Calculated properties

| Crystal | Space group | Method | Average interband ε₂ between 800 and 2500 nm |
|---|---|---|---|
| Y3RhIn2Al3 | P-62m | DFT (r2SCAN) | 26 |